First-principles data

We ran DD-RSH-CAM with spin-orbit coupling on Li2Tl2GeTe4 (C222) and found that its calculated bandgap is 1.1 eV.

When Cu3MgAs4O14 (P1) is calculated with r2SCAN+U, the calculated bandgap is 2.4 eV.

We ran HSE06 on scheelite-type LuAsO4 and found that its calculated bandgap is 5.9 eV.

We ran HSE06 on Dy4MgS7 (C2/m) (remark: 4f levels left out) and found that its calculated bandgap is 1.6 eV.

When BaCu2Te2 (Pnma) is calculated with HSE06, the calculated bandgap is 1.2 eV.

When CaCdZn2Se4 (I-4) is calculated with HSE06, the calculated bandgap is 2.4 eV.

We ran HSE06 on α-CdSO4 (Pmn21) and found that its calculated bandgap is 5.3 eV.

We ran HSE06 on ordered Hg0.5Zn0.5Te0.75Se0.25 (C2) and found that its calculated bandgap is 0.9 eV.

We ran HSE06 on RaCa2Y6O12 (P-6) and found that its calculated bandgap is 4.7 eV.

We ran r2SCAN+rVV10 on AgCuCdSnSe4 (I-4) and found that its calculated bandgap is 0.1 eV.

We ran r2SCAN on L21 Rh2MnSn and found that its calculated bandgap is 0.0 eV.

We ran r2SCAN0 on alpha-quartz BeF2 and found that its calculated bandgap is 12.2 eV.